Calculated properties

Q: What does r2SCAN meta-GGA give for the (0001) facet of MgCo₆P₄ (P-6m2) (Co₃P₃-terminated, with MgCo₃P beneath)?
A: The electron work function is 5.11 eV.

Q: What does r2SCAN meta-GGA give for the (10-11) facet of Mn₃V(PO₄)₆ (R3) (terminated by half a layer of O, with O and Mn beneath)?
A: The electron work function is 8.34 eV.